Simulation summary

## MnWP2 in P63/mmc
SevenNet-0 (machine-learned potential) results
remark: without LO-TO splitting
highest Γ-point phonon frequency: 395 cm-1

## AgF2H in #166
SevenNet-0 (machine-learned potential) results
remark: without LO-TO splitting
highest Γ-point phonon frequency: 1111 cm-1

## IrW4Ti5 in #123
PET-OMAD-S (machine-learned potential) results
remark: without LO-TO splitting
highest Γ-point phonon frequency: 303 cm-1

## Y2Si2S7 in C2/m
PBEsol results
remark: without LO-TO splitting
highest Γ-point phonon frequency: 527 cm-1

## NiRhMo2 in #59
PBEsol results
remark: without LO-TO splitting
highest Γ-point phonon frequency: 257 cm-1

## AgNi6Rh in #123
PET-OMat-S (machine-learned potential) results
remark: without LO-TO splitting
highest Γ-point phonon frequency: 263 cm-1

## CrZn2O4 in #15
MACE-MPA-0 (machine-learned potential) results
remark: without LO-TO splitting
highest Γ-point phonon frequency: 674 cm-1

## YPo in #194
PET-MAD-S 1.6 (machine-learned potential) results
remark: without LO-TO splitting
highest Γ-point phonon frequency: 152 cm-1

## hafnium molybdate (HfMo2O8) in #164
rVV10 results
remark: doubtful: it relaxed to a cell whose proportions differ from the given one's by over 8%; without LO-TO splitting
highest Γ-point phonon frequency: 979 cm-1

## SrSiCl6 in #225
PET-MAD-S 1.6 (machine-learned potential) results
remark: without LO-TO splitting
highest Γ-point phonon frequency: 379 cm-1

## SnU in #221
SevenNet-l3i5 (machine-learned potential) results
remark: without LO-TO splitting
highest Γ-point phonon frequency: 140 cm-1

## V6Ta in #139
PET-MAD-S 1.6 (machine-learned potential) results
remark: without LO-TO splitting
highest Γ-point phonon frequency: 243 cm-1